Computed values

With r²SCAN+rVV10, we obtain for an unsupported 8-cation-layer Hf0.5Zr0.5O2 (100) slab cleaved from the tetragonal P42/nmc phase (cations ordered in alternating Hf and Zr planes, 1 H2O added to each face of the 37 Å² surface cell, Miller indices for a 3.6 × 3.6 × 5.2 Å cell) (remark: not checked against measurements; it may have no barrier to the lower form; sensitive to the arrangement of H; only metastable) an avg. bond length (cation layer no. 7 from the higher-vacuum-level surface) of 2.168 Å and an avg. bond length (cation layer no. 8 from the higher-vacuum-level surface) of 2.090 Å. Calculations on a free-standing (011) slab of polar orthorhombic (Pca21) ZrO2 with 12 cation layers (P ∥ c, 3 H2O(ads) per face and 1 H⁺ transferred (+ face → − face) per 38 Å² cell) with r²SCAN+rVV10 (remark: not checked against measurements) yield an average bond length in cation layer 7 from the positive polar surface of 2.148 Å, an average bond length in cation layer 8 from the positive polar surface of 2.148 Å, an average bond length in cation layer 9 from the positive polar surface of 2.148 Å, an average bond length in cation layer 10 from the positive polar surface of 2.150 Å, an average bond length in cation layer 11 from the positive polar surface of 2.146 Å and an average bond length in cation layer 12 from the positive polar surface of 2.132 Å.